First-principles data

Within r²SCAN, rhombohedral HfV₂Co in R3m is found to have a heat of formation of -0.1 eV/atom.

tetragonal ZrNiP₂ in P4/nmm was studied in r²SCAN, where its heat of formation equals -1.0 eV/atom.

orthorhombic Mo₂O₅ in Cccm was studied in r2SCAN+U, where its heat of formation equals -1.9 eV/atom.

Within r2SCAN+rVV10, monoclinic La₄CuP₄O in C2/m is found to have a heat of formation of -1.8 eV/atom.

Within r2SCAN+rVV10, monoclinic Bi₂WTe₅ in P2₁/m is found to have a heat of formation of -0.1 eV/atom.

Within r2SCAN+rVV10, orthorhombic SbAsS₃ in Pnma is found to have a heat of formation of -0.2 eV/atom.

Within PBEsol, cubic Ti₂Co₃CuGa₂ in Pn3̄m is found to have a heat of formation of -0.5 eV/atom.

Within r²SCAN, Y6B in Pmma is found to have a heat of formation of -0.1 eV/atom.

Within r²SCAN, tetragonal GaRuNbO₆ in P4₂nm is found to have a heat of formation of -2.0 eV/atom.

monoclinic Sb₂O₂(C₂O₄) in C2/m was studied in r2SCAN+U+rVV10, where its heat of formation equals -1.3 eV/atom.

Mg2TiNbO5N in P1 was studied in r²SCAN, where its heat of formation equals -2.8 eV/atom.

Within r²SCAN, cubic Co₂VAl in Fm3̄m is found to have a heat of formation of -0.4 eV/atom.